| crystal | space group | case | functional | remark | result | experiment |
|---|---|---|---|---|---|---|
| PtS2 | Fd-3m | - | DFT-PBE | - | theoretical E_g 1.32 eV | PtS2 (P-3m1): band gap = 0.95 eV (layer-type structure) |
| Ni5Pd3 | Pm | - | MEAM (force field) | - | volume 12.7 A^3/atom | - |
| Ge4SSe2Te | Pm | - | HSE06@PBE | - | theoretical E_g (direct) 0.944 eV | - |
| ordered GaSe0.5S0.5 | - | 2D form, strained +1% along both in-plane axes | DFT-r2SCAN | doubtful | ionisation energy 6.31 eV | - |
| 8H-SiC | - | -4.5% strain along [0001], no Poisson relaxation | PET-OMAD-S (machine-learned potential) | - | energy relative to the unstrained structure 36.00 meV atom⁻¹; uniaxial tensile stress (negative in compression) -25.35 GPa | - |
| GeSi2 | P-3m1 | -2.4% uniaxial strain parallel to [1-100] | rSCAN | - | volume 20.7 A^3/atom | - |
| Ta2ZnNi3O9 | P3c1 | - | PBE+U | - | formation enthalpy -2.29 eV per atom | - |
| Ag3Ni2Sr | P6/mmm | (0001) plane strained biaxially by +0.5% | DFT-PBEsol | - | volume 18.0 A^3/atom | - |